crystal; case; theory; remark; change in adsorbate binding energy from the clean surface (positive = weakened, negative = strengthened) [eV]
HI on Ru(0001) with 1.3 cod nm⁻² preadsorbed; 1.59 nm² cell, cod: 1,5-cyclooctadiene; optB88-vdW//rev-vdW-DF2; "the same calculation in rev-vdW-DF2 missed its lab check on clean surfaces; an adsorbed state may be short-lived; the clean surface's cell may differ in width"; 0.05